Formula & Symmetry & Case & Method & Remark & Highest-frequency Γ mode without LO–TO splitting [cm-1] \\
\hline
gallium telluride & - & 2D slab & r²SCAN & without LO-TO splitting & 285 \\
antiperovskite Sc3InN & - & -3% biaxial strain in the (001) plane & PET-MAD-S 1.6 (machine-learned potential) & without LO-TO splitting & 528 \\
ReO3-type tungsten trioxide & - & -3% uniaxial strain along [110] & WC & without LO-TO splitting & 632 \\
trigonal Cs4IrPtF12 & #164 & - & SevenNet-l3i5 (machine-learned potential) & without LO-TO splitting & 540 \\
orthorhombic TeSnO4 & #65 & - & SevenNet-0 (machine-learned potential) & without LO-TO splitting & 649 \\
B4 magnesium selenide & - & - & PBE & without LO-TO splitting & 283 \\
trigonal GaAlN2 & #156 & - & PBE & without LO-TO splitting & 684 \\
tetragonal Ru7Cu & #123 & - & GFN1-xTB (tight binding) & doubtful: it relaxed to a cell whose proportions differ from the given one's by over 8%; without LO-TO splitting & 146 \\